{"formula": "Bi2Mg6NP (1 0 0)", "sg": "Fm-3m", "case": "outermost layer a half layer of Bi, subsurface Mg", "xc": "r2SCAN", "outward displacement of the outermost Bi atoms relative to the slab centre [Å]": -0.01}